Simulation summary

DFT (r2SCAN) predicts that Rb3NbO8 (space group I-42m) has a min. optical phonon freq. at Γ (imag. as negative) of 41.80 cm-1, a relative permittivity εr (electronic contribution, averaged over directions) of 2.669, a long-wavelength index of refraction (isotropic average) of 1.634 and an optical anisotropy Δn (ne − no) of -0.001.
DFT (PBEsol) gives Nb2Ge (space group I4/mcm) a min. optical phonon freq. at Γ (imag. as negative) of 87.90 cm-1.
DFT (PBEsol) predicts that RbNaPb2P2 (space group P3m1) has a min. optical phonon freq. at Γ (imag. as negative) of 28.03 cm-1.
PET-OMAD-S (machine-learned potential) gives CdNbPt2 (space group P4/mmm) a min. optical phonon freq. at Γ (imag. as negative) of 83.71 cm-1.
DFT (PBEsol) gives In3S4 (space group P-43m) a min. optical phonon freq. at Γ (imag. as negative) of 58.96 cm-1.
GFN1-xTB (tight binding) gives InB3P4 (space group P-4m2) a min. optical phonon freq. at Γ (imag. as negative) of -82.43 cm-1.
DFT (PBEsol) predicts that Gd2Zn2In (space group P4/mbm) has a min. optical phonon freq. at Γ (imag. as negative) of 58.90 cm-1.
PET-MAD-S 1.6 (machine-learned potential) gives Cd4Cu3 (space group I4/mmm) a min. optical phonon freq. at Γ (imag. as negative) of 37.81 cm-1.
MACE-MPA-0 (machine-learned potential) predicts that In7P4Sb3 (space group R3m) has a min. optical phonon freq. at Γ (imag. as negative) of 20.60 cm-1.
PET-OMat-S (machine-learned potential) predicts that a sheet of WS2 (+1% biaxial strain in its plane) has a min. optical phonon freq. at Γ (imag. as negative) of 285.9 cm-1.
DFT (LDA) gives Fe2PtMnNi4 (space group P4/mmm) a min. optical phonon freq. at Γ (imag. as negative) of 125.7 cm-1.
DFT (PBEsol) predicts that YbAu2 (space group P6/mmm) has a min. optical phonon freq. at Γ (imag. as negative) of 43.01 cm-1.
r²SCAN+D3(BJ) predicts that C9H6FeO8 (space group P-1) (at 1 GPa) has a min. optical phonon freq. at Γ (imag. as negative) of 40.05 cm-1.
SevenNet-0 (machine-learned potential) gives Co2AgRu4 (space group Imm2) (remark: doubtful: it relaxed to a cell whose proportions differ from the given one's by over 8%) a min. optical phonon freq. at Γ (imag. as negative) of -72.47 cm-1.
DFT (PBEsol) predicts that Zr3Mo5 (space group Im-3m) has a min. optical phonon freq. at Γ (imag. as negative) of 126.5 cm-1.
PET-OMat-S (machine-learned potential) predicts that Zr2CrN (space group P63/mmc) (remark: not the ground state) has a min. optical phonon freq. at Γ (imag. as negative) of 46.21 cm-1.
DFT (PBEsol) predicts that Na2SnI4 (space group Cmmm) has a min. optical phonon freq. at Γ (imag. as negative) of 31.59 cm-1.
DFT (LDA) predicts that Sc2BC2 (space group I4/mmm) has a min. optical phonon freq. at Γ (imag. as negative) of 216.4 cm-1.
DFT (PBEsol) predicts that Fr3HF2 (space group P-3m1) has a min. optical phonon freq. at Γ (imag. as negative) of 27.85 cm-1, a relative permittivity εr (electronic contribution, averaged over directions) of 2.945, a long-wavelength index of refraction (isotropic average) of 1.716 and an optical anisotropy Δn (ne − no) of 0.005.
DFT (r2SCAN) gives TaRuCo2 (space group P4/mmm) (-1.2% uniaxial strain along [100]) a min. optical phonon freq. at Γ (imag. as negative) of 143.0 cm-1.
DFT (PBEsol) predicts that Ni5GeAs (space group P4/mmm) has a min. optical phonon freq. at Γ (imag. as negative) of 143.0 cm-1.
PET-MAD-S 1.6 (machine-learned potential) gives Zn2Ge2AsP2Sb (space group P1) a min. optical phonon freq. at Γ (imag. as negative) of 77.11 cm-1.
DFT (PBEsol) predicts that Lu5Se4P (space group I4/mmm) has a min. optical phonon freq. at Γ (imag. as negative) of 35.89 cm-1.
DFT (r2SCAN) gives Co4Ga (space group I4/m) (remark: doubtful) a min. optical phonon freq. at Γ (imag. as negative) of 183.1 cm-1.
SevenNet-0 (machine-learned potential) predicts that PbGeO4 (space group Cmmm) has a min. optical phonon freq. at Γ (imag. as negative) of 108.4 cm-1.
rVV10 gives S2As2O9 (space group P21/c) a min. optical phonon freq. at Γ (imag. as negative) of 27.60 cm-1.
DFT (PBEsol) gives KAu2AsO4 (space group I222) a min. optical phonon freq. at Γ (imag. as negative) of 44.92 cm-1.
Stillinger-Weber (force field) predicts that Cd2HgZnS4 (space group Pm) has a min. optical phonon freq. at Γ (imag. as negative) of 77.40 cm-1.
DFT (r2SCAN) predicts that PuIr3B2 (space group P6/mmm) (+2.4% biaxial strain in the (0001) plane) (remark: doubtful) has a min. optical phonon freq. at Γ (imag. as negative) of 75.38 cm-1.
PET-OMAD-S (machine-learned potential) predicts that Sn5Cd2Se3Te4 (space group Imm2) has a min. optical phonon freq. at Γ (imag. as negative) of -49.59 cm-1.
DFT (PBEsol) predicts that SnC (space group P63mc) has a min. optical phonon freq. at Γ (imag. as negative) of 75.14 cm-1.
DFT (PBEsol) gives RbTlSc2Te4 (space group P-6m2) a min. optical phonon freq. at Γ (imag. as negative) of 34.37 cm-1.